DFT results

At the HSE06 ΔSCF on r2SCAN geometries level, the (O_i–H_i) defect complex in bixbyite indium oxide (charge +1, atom: O with 1 H at 1.03 Å, 4 In at 2.23 to 2.41 Å and 1 O at 2.42 Å, 1.0 Å from the defect) (remark: such values missed their lab check) shows a core-level O 1s binding-energy shift (relative to the perfect crystal) of 1.81 eV. According to HSE06 ΔSCF on r2SCAN geometries, an O atom (neighbours Zn at 1.95 Å (which has 4 O), Ga at 1.96 Å (4 O), In at 2.11 Å (5 O), In at 2.26 Å (6 O); 2.46 Å from the defect) at interstitial H (charge -1; as H on metal; nearest metals Ga at 1.6 Å, Ga at 1.8 Å, Ga at 2.6 Å, Zn at 2.7 Å and Zn at 3.4 Å) in InGaZnO4 in a low-density amorphous state at 5.24 g/cm³ (remark: not checked against measurements; a learned potential made the glass; usually not the lowest form at this charge; without the cell's charged background, about 0.2 eV higher per unit of positive charge) has a core-level O 1s binding-energy shift (relative to its element's mean in the defect-free film) of -0.36 eV. According to PBEsol ΔSCF on r2SCAN geometries, O_i in 2H-aluminum nitride (charge -2, atom: O with 3 Al at 1.79 Å, part of the defect) (remark: such values missed their lab check) has a core-level O 1s binding-energy shift (relative to O on N's site at charge +1) of -5.21 eV. According to LAK ΔSCF on r2SCAN geometries, an O atom (neighbours Zn at 1.84 Å (which has 3 O), Zn at 1.95 Å (4 O), Zn at 2.16 Å (5 O), In at 2.21 Å (6 O)) in amorphous mixed oxide of indium, gallium and zinc in the atomic proportions 1:1:2 (melt-quench model no. 1, without defects) (remark: not checked against measurements; a learned potential made the glass) has a core-level O 1s binding-energy shift (relative to its element's mean in the defect-free film) of -0.40 eV. At the PBEsol ΔSCF on r2SCAN geometries level, the (N_O–As_Si) defect complex in alpha-quartz silica (charge 0, atom: O with 1 Si at 1.64 Å and 1 As at 1.72 Å, 1.7 Å from the defect) (remark: such values missed their lab check) shows a core-level O 1s binding-energy shift (relative to the perfect crystal) of 0.18 eV. According to HSE06 ΔSCF, an O atom (bonded to 2 Si at 1.64 Å with an angle of 122°; 2.6 Å from the defect's centre; 2.6 Å into the amorphous SiO2 from the interface) at an O vacancy (charge 0; 2.2 Å into the amorphous SiO2 from the interface) in a stack of SiO2 on Si(111) (remark: atoms' shifts narrowly missed their lab check; one small model of the interface) has a core-level O 1s binding-energy shift (relative to the same atom without the defect) of -0.37 eV. According to PBEsol ΔSCF on r2SCAN+rVV10 geometries, an O atom (bonded to 3 Ir of the surface) of adsorbed atomic O on Ir(111)-(2×2) with 0.25 ML of O in fcc sites (surface coverage 0.98 nm⁻²) (remark: not checked against measurements) has a core-level O 1s binding-energy shift (relative to O bonded to 2 H in gaseous H2O, after adding the adsorbate-free surface's work function) of -3.73 eV. At the LAK ΔSCF on r2SCAN geometries level, an O atom (neighbours Ga at 1.79 Å (which has 4 O), Zn at 1.87 Å (5 O), In at 2.12 Å (4 O); 3.97 Å from the defect) at an O vacancy holding one H (charge -1; as H on metal; the missing O was bonded to 1 In and 3 Ga; nearest metals Ga at 1.8 Å, Ga at 2.2 Å, In at 2.2 Å, Ga at 2.4 Å and Ga at 3.0 Å) in amorphous mixed oxide of indium, gallium and zinc in the atomic proportions 1:3:2 (remark: not checked against measurements; a learned potential made the glass; metals trap two of the electrons, and in HSE06 such forms are almost never as stable as charge +1; includes a lasting rearrangement of the glass; without the cell's charged background, about 0.2 eV higher per unit of positive charge) shows a core-level O 1s binding-energy shift (relative to its element's mean in the defect-free film) of -0.74 eV.